At the PET-OMat-S (machine-learned potential) level, Y3S2 (No. 166) shows a Voigt–Reuss–Hill shear modulus of 38.82 GPa, an isotropic Young's modulus in the Voigt–Reuss–Hill (VRH) scheme of 98.35 GPa, an elastic stiffness coefficient c11 of 125.1 GPa, an elastic stiffness coefficient c12 of 30.11 GPa, an elastic stiffness coefficient c13 of 50.33 GPa and an elastic stiffness coefficient c33 of 122.2 GPa.